Computed values

We ran HSE06 hybrid DFT on perovskite CaRhO3 in Pnma and found that its theoretical smallest direct gap is 0.59 eV.